Task: estimate the HSE06+D3(BJ) result for MgSnO3 in P21/m.
Answer: calculated electronic band gap 3.37 eV
When MgSnO3 (phase not stated) is measured, the optical gap is 3.38 eV (film, direct allowed, spray-deposited from 1:1 Mg:Sn solution, annealed at 500 C, Tauc plot).

Task: estimate the MACE-MPA-0 (machine-learned potential) result for Hg1 Te5 Zn4 in P3m1.
Answer: G_VRH 18.89 GPa, polycrystalline Young's modulus (Hill) 49.58 GPa, elastic stiffness coefficient c11 70.48 GPa, elastic stiffness coefficient c12 35.17 GPa, elastic stiffness coefficient c13 25.19 GPa and elastic stiffness coefficient c33 83.72 GPa

Task: estimate the OFR2 result for ScInPbBr6 in P312.
Answer: electron band mass 3.03 m_0

Q: What does r2SCAN give for Al1 Ir1 Mg1 Ti1 in F-43m?
A: The ρ is 8.067 g/cm3, the mean nearest-neighbour distance is 2.691 Å, the cell parameter a is 6.214 Å and the average nearest-neighbor distance at the 8-coordinate Mg site is 2.691 Å.

Q: What does r2SCAN give for Al1 Ga3 N2 Sb2 in P3m1?
A: The heat of formation is -0.33 eV atom⁻¹.

Q: What does PBEsol give for Cu2CdSiS4 in Pmn21?
A: The calculated smallest valence-to-conduction band gap at the same k-point is 1.067 eV.
Measurements on it find a band gap of 2.45 eV (orthorhombic).

Task: estimate the r2SCAN result for Rb2SeCl4IBr in I4mm (-1.2% biaxial strain in the (110) plane) (remark: without LO-TO splitting).
Answer: ω_max(Γ) 266 cm^-1

Q: What does PBEsol give for Ba1 Mg2 O8 P2 in P-3?
A: The heat of formation is -2.77 eV atom⁻¹.

Q: What does PBEsol give for Ge1 Mn4 Pd4 in I4/mmm (remark: not the ground state)?
A: The elastic stiffness coefficient c13 is 129.1 GPa, the elastic stiffness coefficient c33 is 189.3 GPa, the elastic stiffness coefficient c44 is 74.34 GPa, the max. atomic spin moment ms is 3.616 μ_B, the Poisson's ratio (Hill) is 0.349 and the longitudinal sound speed in the polycrystalline material is 4.711 km/s.

Task: estimate the PBEsol result for P2 Rb4 Zn1 in R-3m.
Answer: incompressibility 16 GPa

Q: What does MACE-MPA-0 (machine-learned potential) give for B1 Ga3 Lu1 Y3 in Cm?
A: The Debye temperature derived from elastic moduli is 278.0 K.

Task: estimate the WC result for lanthanum orthotantalate in I41/amd.
Answer: calculated electronic band gap 4.45 eV

Q: What does HSE06 give for Cd1 Se2 Te1 Zn2 in P3m1?
A: The heat of formation is -0.70 eV atom⁻¹.

Q: What does MACE-MPA-0 (machine-learned potential) give for ScZn3GaO6 in R3m?
A: The atomic volume is 12.0 Å³/atom.

Task: estimate the PET-OMAD-S (machine-learned potential) result for Al1 Ga2 Mo3 Sb3 in Fmm2 (-2.4% biaxial strain in the (100) plane).
Answer: energy difference ΔE with respect to the unstrained lattice 23.95 meV atom⁻¹ and average in-plane normal stress (+ tensile, − compressive) -10.18 GPa

Q: What does HSE06 give for Ga3 Hf1 Rh6 Zr2 in Immm?
A: The density of states within about 0.4 eV of the Fermi energy is 0.227 states/eV per atom.

Task: estimate the HSE06 result for Nb3 Pd2 in I4/mmm (+3% biaxial strain in the (001) plane, other dimensions held).
Answer: density of states within about 0.2 eV of the Fermi energy 0.713 states/eV per atom, energy difference ΔE with respect to the unstrained lattice 38.93 meV atom⁻¹ and average in-plane normal stress (+ tensile, − compressive) 11.87 GPa

Task: estimate the mBEEF result for CsK4CuO2Se in P4/mmm (+0.75% uniaxial strain along [001]).
Answer: energy difference ΔE with respect to the unstrained lattice 0.453 meV atom⁻¹ and uniaxial normal stress (compression negative) 0.391 GPa

Q: What does HSE06 give for B2 Cd1 Ge1 O6 in R-3?
A: The calculated electronic band gap is 5.41 eV.

Q: What does HSE06 give for LiLaNI in R3m (on the lattice of LiLaNBr)?
A: The calculated smallest valence-to-conduction band gap at the same k-point is 3.021 eV.

Q: What does PBEsol give for Ba3 Mo1 O6 in C2/m (+0.75% biaxial strain in the (001) plane)?
A: The calculated smallest valence-to-conduction band gap at the same k-point is 2.423 eV.

Task: estimate the r2SCAN+D3(BJ) result for beta-gallium monosulfide (+2.25% shear strain between [1-100] and [11-20]) (remark: without LO-TO splitting).
Answer: ω_max(Γ) 367 cm^-1
In the lab, unstrained GaS (β, P63/mmc) shows a highest zone-centre phonon of 360.6 cm⁻¹ (single crystal, 298 K, A1g, highest Raman-active mode, Raman scattering).

Task: estimate the r2SCAN result for Ge2 Sn1 V1 in Pmc21 (on the lattice of SnSiGe2).
Answer: density of states within about 0.2 eV of the Fermi energy 0.631 states/eV per atom, spin polarization near the Fermi level 14.33 % and max. atomic spin moment ms 1.620 μ_B

Q: What does GAM give for Ca3AgIn2 in P4/mmm?
A: The heat of formation is -0.24 eV atom⁻¹.